First-principles data

(001) orthorhombic perovskite YbVO3 surface, 10.3-Å-thick slab
functional: HSE
work function Φ: 3.5 eV

(110) RuRhZnSn surface (F-43m, #216), 4.4-Å-thick slab
functional: SOGGA
work function Φ: 4.7 eV

(100) La5GaSe4 surface (I4/m, #87), 9.6-Å-thick slab
functional: r²SCAN
work function Φ: 2.5 eV

Hf2TiN2 (C2/m), (001) surface, 16.9 Å film
functional: HSE
work function Φ: 3.1 eV

(101) VAu3 surface (P4/nmm, #129), 9.1-Å-thick slab
functional: HSE
work function Φ: 4.7 eV

(100) Fe3Co surface (P4/nmm, #129), 5.6-Å-thick slab
functional: r²SCAN
work function Φ: 3.8 eV

(001) Ti2Nb3N5 surface (C2/m, #12), 4.8-Å-thick slab
functional: HSE
work function Φ: 3.4 eV

Zr3Au2Zn4, (001) slab, film thickness ca. 14 Å, Miller–Bravais indices {10-11} in the hexagonal parent, Hg substitution at the outermost Zn positions
functional: r²SCAN
work function Φ: 4.3 eV